Calculated properties

When HfTa3CN2 (space group Imm2) is calculated with PET-OMAD-S (machine-learned potential), the formation energy is -1.12 eV/atom.